Simulation summary

1. missing aluminum atom on the L12 Al3Zr(111) surface terminated by both aluminum and zirconium, unreconstructed surface: r2SCAN + transition-state theory with r2SCAN vibrations (remark: this method missed its lab check on pure metals' adatoms) log10 of the defect diffusivity in cm²/s at 300 °C -12.5, log₁₀ δD (surface mass transport, cm³/s, 100 °C, stoichiometric) -49.4, log₁₀ δD (surface mass transport, cm³/s, 300 °C, stoichiometric) -35.4, log₁₀ δD (surface mass transport, cm³/s, 400 °C, stoichiometric) -31.5
2. rhodium monosilicide (Pnma, no. 62), substitutional Rh on the Si sublattice paired with a single Si vacancy: r2SCAN + transition-state theory with r2SCAN vibrations (remark: this method missed its lab check on diffusion in compounds; a lower path may exist) log10 D_d ∥ b (defect diffusivity in cm²/s, T = 300 °C) -10.4
3. TiAl2 (Cmmm, no. 65), titanium self-interstitial (Ti(i)), a < b setting: r2SCAN + transition-state theory with r2SCAN vibrations (remark: this method missed its lab check on diffusion in compounds; a lower path may exist; uses lower magnetic states in which it wasn't relaxed) log₁₀ of the defect's own diffusivity parallel to a (cm²/s, not multiplied by defect concentration) at 300 °C -12.5
4. LaAl2 (Fd-3m, no. 227), substitutional La on the Al sublattice paired with a single Al vacancy: RPBE + transition-state theory with r2SCAN vibrations (remark: the same calculation in r2SCAN missed its lab check on diffusion in compounds) log10 of the defect diffusion coefficient in cm²/s at 300 °C -15.4
5. isolated Al adatom on tetragonal D0_22 Al3Ti(001) with Al termination, without reconstruction, thermodynamically most stable termination: RPBE + transition-state theory with r2SCAN vibrations (remark: the same calculation in r2SCAN missed its lab check on pure metals' adatoms) log10 of the defect diffusivity in cm²/s at 300 °C -7.7, log₁₀ δD (surface mass transport, cm³/s, 100 °C, stoichiometric) -23.8, log₁₀ δD (surface mass transport, cm³/s, 300 °C, stoichiometric) -19.0, log₁₀ δD (surface mass transport, cm³/s, 400 °C, stoichiometric) -17.6
6. osmium monosilicide (Pm-3m, no. 221), silicon vacancy (VSi): PBEsol + transition-state theory with r2SCAN vibrations (remark: the same calculation in r2SCAN missed its lab check on diffusion in compounds) log10 of the defect diffusion coefficient in cm²/s at 300 °C -20.0
7. Rh2Si (Pnma, no. 62), rhodium vacancy (VRh): r2SCAN + transition-state theory with r2SCAN vibrations (remark: this method missed its lab check on diffusion in compounds) log10 D_d ∥ b (defect diffusivity in cm²/s, T = 300 °C) -10.3
8. YSi (Cmcm), Si vacancy: r2SCAN + transition-state theory with r2SCAN vibrations (remark: this method missed its lab check on diffusion in compounds; a lower path may exist; uses lower magnetic states in which it wasn't relaxed) log10 D_d ∥ b (defect diffusivity in cm²/s, T = 300 °C) -36.8
9. adsorbed vanadium atom on the Al-terminated (101) facet of Al3V in the D0_22 phase, without reconstruction, thermodynamically most stable termination: PBEsol + transition-state theory with r2SCAN vibrations (remark: the same calculation in r2SCAN missed its lab check on pure metals' adatoms; its lowest form is V on Al's site plus Al adatom; uses lower magnetic states in which it wasn't relaxed; this ideal face wouldn't be stable in equilibrium) lg D_defect (D in cm²/s, 300 °C, along [010]) -14.7, log10 of the surface mass-transport diffusivity δD (cm³/s) at 100 °C along [010], stoichiometric crystal -32.8, log10 of the surface mass-transport diffusivity δD (cm³/s) at 300 °C along [010], stoichiometric crystal -24.9, log10 of the surface mass-transport diffusivity δD (cm³/s) at 400 °C along [010], stoichiometric crystal -22.7
10. Ta adatom on TaSi2(10-11) (C40 structure, Si-terminated), surface atoms displaced to the lowest-energy structure found in the as-cut cell: r2SCAN + transition-state theory with r2SCAN vibrations (remark: this method missed its lab check on pure metals' adatoms; its lowest form is Ta on Si's site plus Si adatom; a lower path may exist) lg D_defect (D in cm²/s, 300 °C, along [010]) -16.5, log10 of the surface mass-transport diffusivity δD (cm³/s) at 100 °C along [010], stoichiometric crystal -51.2, log10 of the surface mass-transport diffusivity δD (cm³/s) at 300 °C along [010], stoichiometric crystal -37.1, log10 of the surface mass-transport diffusivity δD (cm³/s) at 400 °C along [010], stoichiometric crystal -33.2
11. the Si vacancy on Si-terminated CsCl-type RuSi(210), ideal cut, lowest-energy termination: PBEsol + transition-state theory with r2SCAN vibrations (remark: the same calculation in r2SCAN missed its lab check on pure metals' adatoms; this ideal face wouldn't be stable in equilibrium) lg D_defect (D in cm²/s, 300 °C, along [001]) -11.6, log10 of the surface mass-transport diffusivity δD (cm³/s) at 100 °C along [001], stoichiometric crystal -29.3, log10 of the surface mass-transport diffusivity δD (cm³/s) at 300 °C along [001], stoichiometric crystal -22.6, log10 of the surface mass-transport diffusivity δD (cm³/s) at 400 °C along [001], stoichiometric crystal -20.7
12. Al vacancy on the Al-terminated (100) surface of CsCl-type OsAl, without reconstruction, thermodynamically most stable termination: r2SCAN + transition-state theory with r2SCAN vibrations (remark: this method missed its lab check on pure metals' adatoms; uses lower magnetic states in which it wasn't relaxed) log10 of the defect diffusivity in cm²/s at 300 °C -15.3, log₁₀ δD (surface mass transport, cm³/s, 100 °C, stoichiometric) -45.9, log₁₀ δD (surface mass transport, cm³/s, 300 °C, stoichiometric) -32.8, log₁₀ δD (surface mass transport, cm³/s, 400 °C, stoichiometric) -29.2
13. AlIr (Pm-3m, no. 221), aluminum vacancy (VAl): PBEsol + transition-state theory with r2SCAN vibrations (remark: the same calculation in r2SCAN missed its lab check on diffusion in compounds) log10 of the defect diffusion coefficient in cm²/s at 300 °C -22.3
14. surface monovacancy on fcc Al(210), unreconstructed surface: RPBE + transition-state theory with r2SCAN vibrations (remark: the same calculation in r2SCAN missed its lab check on pure metals' adatoms; this ideal face wouldn't be stable in equilibrium) lg D_defect (D in cm²/s, 300 °C, along [001]) -6.2
15. NiAl3 (Pnma, no. 62), nickel vacancy (VNi): PBEsol + transition-state theory with r2SCAN vibrations (remark: the same calculation in r2SCAN missed its lab check on diffusion in compounds; a lower path may exist) log₁₀ of the defect's own diffusivity parallel to a (cm²/s, not multiplied by defect concentration) at 300 °C -22.9
16. Al vacancy on Al-terminated L12 Al3Lu(110), without reconstruction, thermodynamically most stable termination: r2SCAN + transition-state theory with r2SCAN vibrations (remark: this method missed its lab check on pure metals' adatoms; this ideal face wouldn't be stable in equilibrium) lg D_defect (D in cm²/s, 300 °C, along [001]) -7.5, log10 of the surface mass-transport diffusivity δD (cm³/s) at 100 °C along [001], stoichiometric crystal -22.6, log10 of the surface mass-transport diffusivity δD (cm³/s) at 300 °C along [001], stoichiometric crystal -18.0, log10 of the surface mass-transport diffusivity δD (cm³/s) at 400 °C along [001], stoichiometric crystal -16.8
17. the Si adatom on Si/Ta-terminated CuAl2-type Ta2Si(110), ideal cut, lowest-energy termination: r2SCAN + transition-state theory with r2SCAN vibrations (remark: this method missed its lab check on pure metals' adatoms; this ideal face wouldn't be stable in equilibrium) log10 of the defect diffusivity perpendicular to [001] in cm²/s at 300 °C -11.1
18. dipalladium silicide (P-62m, no. 189), silicon self-interstitial (Si(i)): r2SCAN + transition-state theory with r2SCAN vibrations (remark: this method missed its lab check on diffusion in compounds; the vibrations may not be converged with the k-points; a lower path may exist; the crystal distorts easily, so it may depend on the cell; may be far off, as the crystal is nearly unstable; an unusually large prefactor, for which the harmonic approximation is untested) log10 of the basal-plane defect diffusion coefficient in cm²/s at 300 °C -24.4
19. diplatinum silicide (I4/mmm, no. 139), substitutional Si on the Pt sublattice paired with a single Pt vacancy: PBEsol + transition-state theory with r2SCAN vibrations (remark: the same calculation in r2SCAN missed its lab check on diffusion in compounds; a lower path may exist) log10 of the defect diffusion coefficient along the c axis in cm²/s at 300 °C -13.0
20. pentatungsten trisilicide (I4/mcm, no. 140), silicon self-interstitial (Si(i)): PBEsol + transition-state theory with r2SCAN vibrations (remark: the same calculation in r2SCAN missed its lab check on diffusion in compounds; the barrier is too low for transition-state theory) log10 of the defect diffusion coefficient along the c axis in cm²/s at 300 °C -3.6
21. Al adatom on Al/Lu-terminated C15 Al2Lu(110), without reconstruction, thermodynamically most stable termination: r2SCAN + transition-state theory with r2SCAN vibrations (remark: this method missed its lab check on pure metals' adatoms; a lower path may exist; uses lower magnetic states in which it wasn't relaxed; a lower electronic state may exist; this ideal face wouldn't be stable in equilibrium) log10 of the defect diffusivity perpendicular to [-110] in cm²/s at 300 °C -18.3
22. scandium monosilicide (Cmcm, no. 63), scandium vacancy (VSc): r2SCAN + transition-state theory with r2SCAN vibrations (remark: this method missed its lab check on diffusion in compounds) log10 D_d ∥ b (defect diffusivity in cm²/s, T = 300 °C) -25.5
23. AlAu (P21/m, no. 11), substitutional Au on the Al sublattice paired with a single Al vacancy, lattice parameter β = 92 deg: PBEsol + transition-state theory with r2SCAN vibrations (remark: the same calculation in r2SCAN missed its lab check on diffusion in compounds; a lower path may exist) log10 of the defect's own diffusion coefficient in cm²/s at 300 °C across (100) -10.0
24. AlPt (P213, no. 198), aluminum self-interstitial (Al(i)): RPBE + transition-state theory with r2SCAN vibrations (remark: the same calculation in r2SCAN missed its lab check on diffusion in compounds; its lowest form is Al on Pt's site plus Pt interstitial) log10 of the defect diffusion coefficient in cm²/s at 300 °C -6.9